Simulation summary

MgRh2Al (space group P4/mmm), neutral Al-on-Mg antisite, 32-atom cell by v2-sregTM → density of states N(E) averaged over approximately EF ± 0.4 eV 0.281 states/eV per atom
ZnCo3 (space group #187), (11-20) surface plane, 6.3 Å thin film by r2SCAN+rVV10 (remark: doubtful: it includes the strain energy of another functional's geometry) → surface energy σ 2.3 J/m2
Zr2Ti4NbN7 (space group R-3m), Sn substituting for Ti (site 2 of 2), 8.33% Sn by HSE06 (remark: doubtful: the cells may differ in a second way, such as a distortion that only some of them made, so their differences needn't come from the stated change) → density of states N(E) averaged over approximately EF ± 0.4 eV 0.289 states/eV per atom
HfTa3C2As2 (space group P3m1) by HSE06 → density of states N(E) averaged over approximately EF ± 0.4 eV 0.219 states/eV per atom
Hf5YN6 (space group #12) by PET-OMat-S (machine-learned potential) → lowest ω_opt(Γ) (< 0 if imaginary) 101.8 cm-1
CGeSi3 (space group #44) by GFN1-xTB (tight binding) → density of states N(E) averaged over approximately EF ± 0.4 eV 0.081 states/eV per atom
Ga3Nb2Ti (space group #10) by HSE06 → density of states N(E) averaged over approximately EF ± 0.4 eV 0.348 states/eV per atom
ordered Zr0.5Ti0.5Se2 (space group #10), Mo substitutional on Zr (Mo_Zr), 1 out of 4 by LDA → density of states N(E) averaged over approximately EF ± 0.4 eV 0.441 states/eV per atom, total spin moment ms of the cell 0.000 μ_B, maximum atom-resolved spin moment 0.000 μ_B
Al6Fe4ReMn (space group #12) by PET-OMat-S (machine-learned potential) → compression modulus 162 GPa
Mo2RuNi (space group I4/mmm), (100) surface, 7.6 Å film by rMS-RPBEl (remark: doubtful: it includes the strain energy of another functional's geometry) → surface energy σ 3.0 J/m2
ZnSeO3 (zinc selenite) (space group #62), Ag substitutional on Zn (Ag_Zn), 1 out of 8 by r2SCAN → cell length a 5.978 Å, b 7.699 Å, cell length c 5.111 Å, mean distance between the dopant and its 6 nearest neighbours 2.318 Å, ΔV_atom/V_atom 2.629 %
MgTi2Pt2 (space group P4/mbm), (100) surface, 7.5 Å film by optB88-vdW → work function Φ 4.3 eV
K2PtAs2 (space group Cmcm), (100) surface, 9.5 Å film by HISS → calculated band-gap energy 0.0 eV
Sn2TeSeO10 (space group #5) by r2SCAN+rVV10 → formation energy referenced to the C2/c phases of SnSeO5 and SnTeO5 7.970 meV/atom
Pb6SSe3Te2 (space group #12), neutral Se on the Pb site (Se_Pb) (site 2 of 2), 36-atom simulation cell, with respect to the elemental phases by vdW-DF3-opt2 (remark: doubtful: it includes the strain energy of another functional's geometry) → formation energy E_f 1.9 eV
Ga2MnTa3C2 (space group #156) by HSE06 → density of states N(E) averaged over approximately EF ± 0.4 eV 0.245 states/eV per atom, spin polarization near the Fermi level 8.37 %, maximum atom-resolved spin moment 3.670 μ_B